amorphous In2O3 (a-In2O3), In atom (bonded to 5 O; to 6 O without the defect; 4.00 Å from the defect) at interstitial H (charge -1; as a hydroxyl; nearest metals In at 2.6 Å, In at 2.7 Å, In at 2.7 Å, In at 2.8 Å and In at 2.9 Å)
functional: r2SCAN
remark: not checked against measurements; a learned potential made the glass; it may ionize in a larger cell; metals trap two of the electrons, and in HSE06 such forms are almost never as stable as charge +1; without the cell's charged background, about 0.2 eV higher per unit of positive charge; with the core hole its sign may differ
initial-state In 1s binding-energy shift (relative to its element's mean in the defect-free film): 0.37 eV
initial-state In 1s binding-energy shift (relative to the same atom without the defect): 0.45 eV

amorphous InGaZnO4 cooled from the melt at 270 K/ps, Zn atom (neighbours O at 1.94, 1.95, 2.05, 2.18 and 2.36 Å; nearest metal Zn at 2.74 Å; 4.52 Å from the defect) at interstitial H (charge 0; as H on metal; nearest metals Zn at 1.7 Å, Zn at 1.7 Å, Zn at 2.6 Å, Zn at 2.7 Å and Zn at 3.0 Å)
functional: HSE06 on r2SCAN geometries
remark: a learned potential made the glass; the isotropic part lacks core polarization; this form is never the stable one in HSE06
isotropic ⁶⁷Zn hyperfine coupling: -13.4 MHz
principal ⁶⁷Zn hyperfine value (smallest in size): -9.3 MHz
principal ⁶⁷Zn hyperfine value (middle in size): -14.0 MHz
principal ⁶⁷Zn hyperfine value (largest in size): -16.9 MHz

adsorbate-free Si(100) with buckled Si-Si dimers in a p(2×2) arrangement, surface Si atom (bonded to 3 Si, and to Mo of the adsorbate; 0.3 Å below the adsorbate-free surface's top heavy atom) beside the adsorbed product of the step MoO2Cl2 → MoO2Cl* + Cl*, surface coverage 0.85 nm⁻²
functional: r2SCAN on r2SCAN+rVV10 geometries
remark: the product may have lower forms; less sure, as electrons probably drifted into a level that the hole pulls down
Bader charge of Si (with the core hole, counting its charge): -1.18 e

clean RuAl(110) surface, surface Ru atom (bonded to 6 Al and 4 Ru, and to S of the adsorbate; 0.1 Å above the adsorbate-free surface's top heavy atom; one of 2 alike) beside intact adsorbed MeSH, surface coverage 1.00 nm⁻²
functional: r2SCAN+rVV10
remark: at best metastable, as a reacted form is lower
shortest bond length Ru-Al: 2.58 Å
longest bond length Ru-Al: 2.71 Å
shortest bond length Ru-Ru: 2.93 Å
longest bond length Ru-Ru: 3.08 Å
bond length Ru-S (to the adsorbate): 2.30 Å

adsorbed CH3O on Ru(10-11)
functional: RPBE//rev-vdW-DF2
remark: the same calculation in rev-vdW-DF2 missed its lab check
formation energy (against CH4(g), H2O(g) and H2(g)): 0.90 eV

a-SiO2 with an OH site density of 4.1 sites/nm², reaction O-H* + Ru(EtCp)2 → O-Ru(EtCp)* + EtCpH (Ru(EtCp)2 = bis(ethylcyclopentadienyl)ruthenium) at a full inhibitor layer of (diethylamino)trimethylsilane (bound by SiMe3(NEt2) + H* → SiC3H9* + C4H11N; 2.8 per nm²), less one molecule per cell,, supercell area 1.45 nm², p_gas = 10 Pa
functional: transition-state theory on rev-vdW-DF2//r2SCAN+rVV10
remark: not checked against measurements; one patch of a glass that a learned potential made; the slab has a lower form; with estimated vibrations
Arrhenius activation energy of the reaction from the adsorbed state (250 °C): 2.37 eV
log10 of the rate constant of the reaction from the adsorbed state in s⁻¹ (250 °C): -11.8
log10 of the reverse rate constant in s⁻¹ (250 °C): 5.8
Arrhenius activation energy of desorption of the gaseous product (250 °C): 0.97 eV
log10 of the rate constant of desorption of the gaseous product in s⁻¹ (250 °C): 8.4
log10 of the reaction probability per collision (250 °C): -23.9

monoclinic (P21/c) Hf0.5Zr0.5O2 with Y on 6.25% of the cation sites, Sc on 6.25% of the cation sites and compensating vacancies on 3.12% of the O sites, stress-free, one quasi-random Hf14Zr14Y2Sc2O62 cell
functional: PBEsol
mean static permittivity (at fixed strain): 18.8
lowest principal static permittivity (at fixed strain): 16.0
middle principal static permittivity (at fixed strain): 19.2
highest principal static permittivity (at fixed strain): 21.1

Zr(NH2)3 → Zr(NH2)2 + NH2 (gas phase)
functional: PBE0-D3(BJ)//ωB97X-D3(BJ)
remark: not checked against measurements; a ground state's spin is unsure
bond dissociation energy at 0 K: 4.44 eV

O-doped Σ5 (210)[001] symmetric tilt grain boundary of bcc Mo, area per solute atom of 0.89 nm²
functional: r2SCAN
remark: not checked against measurements
free-surface segregation energy from an interstitial site in bulk Mo (negative if bound) (solute left where the cleavage finds it): -4.16 eV

m-hafnium oxide, defect pair of a substitutional N impurity at the O site and a substitutional N impurity at the O site, charge +3, spin 1/2, on the O site with 3 Hf at a mean 2.08 Å and the O site with 3 Hf at a mean 2.08 Å, about C1 symmetry, nucleus: Hf with 5 O at 2.00 to 2.11 Å and 2 N at 2.28 to 2.33 Å, 2.28 Å from the atom with the most spin
functional: HSE06
net spin on the atom (in its Voronoi cell): 0.065 electrons
net p spin on the atom (in its PAW sphere): 0.004 electrons
net d spin on the atom (in its PAW sphere): 0.048 electrons

the transition state in the aqueous cleavage of the Hf-O bond of Hf(OH)3-OTi(OH)3 (a cluster model of doped or mixed HfO2) by acid hydrolysis with H3O⁺, 3 further explicit waters, etchant at 1 mol/L, hydrolysis; at this point: Hf-O breaks
functional: B3LYP-D4/C-PCM
Hf-O distance (bond to the leaving group): 3.226 Å
magnitude of the imaginary frequency: 95 cm-1

dissociation of adsorbed Ni(PF3)2 into adsorbed Ni(PF3) and PF3 on the Si-terminated NiSi2(111) surface
functional: harmonic transition-state theory on RPBE//rev-vdW-DF2
log10 of the forward rate constant in s⁻¹ (200 °C): 1.5
log10 of the forward rate constant in s⁻¹ (300 °C): 3.4
log10 of the forward rate constant in s⁻¹ (400 °C): 4.8
log10 of the backward rate constant in s⁻¹ (300 °C, per site at unit coverages): 1.0

amorphous phase of In-Ga-Zn-O with 10:1:1 cation stoichiometry, O atom (bonded to 3 In and 1 Zn; 3.96 Å from the defect) at an O vacancy holding one H (charge +1; as H on metal; the missing O was bonded to 3 In; nearest metals In at 2.1 Å, In at 2.3 Å, In at 2.4 Å, In at 2.9 Å and Zn at 3.2 Å)
functional: LAK on r2SCAN geometries
remark: such values missed their lab check; a learned potential made the glass
quadrupole coupling C_Q of ¹⁷O: 2.30 MHz

reaction NH* → H* + N* on Al/Ni-terminated NiAl(110) precovered with 10.7 O per nm², supercell area of 0.94 nm²
functional: rev-vdW-DF2
remark: the surface itself rearranges
N-H distance in the transition state (breaking bond): 1.59 Å
magnitude of the transition state's imaginary frequency (rigid slab): 1006 cm-1
net Bader charge on the adsorbate in the transition state: -1.69 e
zero-point correction to the forward barrier: -0.17 eV

the gas-phase ligand exchange WF6 + Al(N(CH3)2)3 → W(N(CH3)2)F5 + Al(N(CH3)2)2F
functional: PBE0-D3(BJ)//ωB97X-D3(BJ)
remark: not checked against measurements
transition-state enthalpy at 298 K (relative to the separated reactants, singlet path, step 1 of 2): -4.2 kJ/mol

YPdIn (P-62m), r2SCAN structure
functional: r2SCAN + Boltzmann transport with a constant mean free path
remark: this method missed its lab check; may not be converged; so anisotropic that a polycrystal's value can lie far from the mean
ordinary weak-field Hall coefficient at 295 K (negative if electron-like) (field along a): 0.436 ×10⁻¹⁰ m³/C
ordinary weak-field Hall coefficient at 295 K (negative if electron-like) (field along c): 6.56 ×10⁻¹⁰ m³/C
ordinary weak-field Hall coefficient at 295 K (negative if electron-like) (averaged over directions): 2.48 ×10⁻¹⁰ m³/C